Simulation summary

Q: What does HSE06@PBE give for the (11-20) surface of SiGe [R-3m] (5.9 Å film, hydrogen-capped)?
A: The theoretical energy gap is 2.13 eV.
Measurements on Si0.5Ge0.5 (alloy, amorphous) find an optical gap of 1.45 eV (film, hydrogenated a-Si,Ge:H, about 50 at.% Ge, glow discharge, Tauc plot).

Q: What does SCAN give for the (110) surface of SrB6 [Pm-3m] (8.9 Å film) (remark: doubtful: it includes the strain energy of another functional's geometry)?
A: The surface energy per unit area is 3.09 J/m^2.